DFT results

When gaseous LaCp2(SH) (name: bis(cyclopentadienyl)(sulfanyl)lanthanum) is calculated with ωB97M-V//ωB97X-D3(BJ), the S 3p weight in the hole orbital created by vertical ionization is 85 %, the La 5d weight in the hole orbital created by vertical ionization is 7 %, the C 2p weight in the hole orbital created by vertical ionization is 6 % and the root-mean-square radius of the orbital emptied on vertical ionisation is 1.7 angstrom.
When the band of the Si-O stretch of OH bonded to Si (mixed with the bend of OH bonded to Si; the highest in wavenumber of 3 such; one mode per cell) at the reacting site after the step O-SiHCl2* + H2O → O-SiHCl(OH)* + HCl (earlier: SiHCl3 binds at O-H and loses Cl as HCl) on amorphous SiO2 surface with 4.1 OH groups per nm² (slab model with a cell area of 1.5 nm²) is calculated with r²SCAN+rVV10 (remark: such values missed their lab check in r2SCAN+rVV10; one small patch, and a learned potential made the glass; the product may have lower forms), the harmonic vibrational wavenumber ν̃ is 1024 cm-1.
We ran DD-PBE0 on r²SCAN geometries on an additional tungsten atom in the amorphous Al3O3N matrix (average of the lowest-energy sites of the cells) (remark: not checked against measurements; a learned potential made the glass) and found that its transition level (4+/3+) above Ev is 2.58 eV, its transition level (3+/+) above Ev is 3.72 eV and its donor level (+/0) above Ev is 4.20 eV.
When an ordered monolayer of the phosphonic acid C6H7O3P (R-PO(OH)2 → RPO3H* + H*, R = phenyl, H* on a surface anion) on bare monoclinic ZrO2(001) (3.73 molecules per nm², 1 per cell) is calculated with rev-vdW-DF2 (remark: this kind of calculation missed its lab check; such tilts were far too large; includes a rearrangement of the surface), the tilt angle of the tails relative to the surface normal is 39 deg.
We ran TASK on oxygen interstitial near the interface between orthorhombic HfO2(100) and amorphous SiO2 (0.1 Å into the orthorhombic HfO2 from interface 1, bonded to 4 Hf at charge +1, bonded to 3 Hf at charge -2) (remark: one site in one model; the defect moves or rebonds away from this site; its depth differs with its charge; the same calculation in HSE06 missed its lab check) and found that its Et − EV (0/-2, o-HfO2) is 1.95 eV.
We ran r²SCAN+rVV10//rev-vdW-DF2 on Al(C2H5)(dmap) adsorbed on Al-terminated Ni2Al3(10-11) (dmap: 1-dimethylamino-2-propoxide) (remark: the same calculation in rev-vdW-DF2 missed its lab check) and found that its E_f [Al(s)/CH4(g)/H2O(g)/NH3(g)/H2(g) references] is 3.33 eV.
We ran r²SCAN+rVV10//rev-vdW-DF2 on the elementary step CH2CCHCCH2* → CH2CCHCCH* + H* on the Al/Cu-terminated η2-CuAl(001) surface, with cell axes ordered b < c < a (remark: the same calculation in rev-vdW-DF2 missed its lab check) and found that its transition-state energy relative to the adsorbed reactant is 1.62 eV.
We ran RPBE at r²SCAN's lattice on the H interstitial in rhombohedral lanthanum aluminate (charge -1, Ci symmetry, local vibrational mode: the 3rd highest of 3) and found that its vibrational wavenumber in the harmonic approximation using a cell with 80 sites and a single k point is 1071 cm-1.
When the second transition state in the aqueous oxidation of the Si-H bond of Si-H at a corner of a ten-atom cage cut from silicon and capped with H, as on a (111) face (a cluster model of silicon) by H2O2 with F⁻ (3 further explicit waters, etchant at 1 mol/L, its parts already together, multistep oxidation; at this point: H-O forms, Si-H breaks, O-O breaks and H transfer) is calculated with B3LYP-D4/C-PCM, the distance between the central Si and the leaving H is 1.566 angstrom and the abs(ν_imag) is 683 cm-1.
We ran r²SCAN-D4/SMD//B3LYP-D4 with no outer waters on the aqueous conversion of [La(H2PO4)2(H2O)7]⁺ (tricapped trigonal prismatic, singlet, ligand bound by 2 phosphoryl O, protonated at phosphoryl O ×4) to [La(H2PO4)2(H2O)5]⁺ (dodecahedral, singlet, ligand bound by 3 phosphoryl O, protonated at phosphoryl O ×4) (balanced by liquid water; ligand, in any protonation state: phosphate) (remark: not checked against measurements) and found that its ΔG⦵ at 25 °C is -2.4 kJ/mol.
When As on Se's site in zinc-blende ZnSe (F-43m) (charge -1, no free-carrier scattering, 1e20 defects/cm³) is calculated with PBEsol (partly with r²SCAN force constants) + T-matrix and Boltzmann transport (remark: the same calculation in r2SCAN missed its lab check on dopants that give free carriers; the change in the bonds probably reaches beyond the atoms calculated), the average inverse relaxation time for phonon-defect scattering at 0.5 THz (mass term only) is 7.5e-05 ns⁻¹, the average inverse relaxation time for phonon-defect scattering at 1 THz (mass term only) is 0.0016 ns⁻¹, the average inverse relaxation time for phonon-defect scattering at 1.5 THz (mass term only) is 0.015 ns⁻¹, the average inverse relaxation time for phonon-defect scattering at 2 THz (mass term only) is 0.068 ns⁻¹ and the average inverse relaxation time for phonon-defect scattering at 3 THz (mass term only) is 0.040 ns⁻¹.
We ran DD-PBE0 on HSE06 geometries on B on C's site next to B on C's site in C (Fd-3m) (charge -1, spin 1/2, about D3d symmetry, nucleus: C with 4 C at 1.53 to 1.54 Å, 3.81 Å from the atom with the most spin, mean of 6 alike) and found that its A_iso(¹³C) is 3.98 MHz, its anisotropic ¹³C HFC A_aniso (A∥ = A_iso + 2A_aniso) is 0.98 MHz and its integrated spin magnetization in the atom's Voronoi volume is 0.006 electrons.